DFT results

r²SCAN gives Ba₂Ni₃N₂ (#41) an energy above hull (E_hull) of 18 meV per atom.